We ran r2SCAN on an added chlorine atom in amorphous W2C (averaged over cells, highest saddle of the easiest percolating path) (remark: a learned potential made the glass) and found that its r_min from Cl to the host is 2.31 angstrom and its number of nearest neighbours of Cl is 6.7.